| compound | case | theory | remark | ground-state q<sub>Bader</sub>(Mo) [e] | Bader charge on Mo in the core-hole state, including the charge of the hole [e] |
|---|---|---|---|---|---|
| clean Mo(110) | surface Mo atom (bonded to 10 Mo, and to 2 C of the adsorbate; 0.1 Å above the adsorbate-free surface's top heavy atom) beside reacted PhSH (split into C6H5S (on Mo) and H (on Mo)), surface concentration Γ = 0.89 nm⁻² | r2SCAN on r2SCAN+rVV10 geometries | other products may be lower | 0.28 | -0.18 |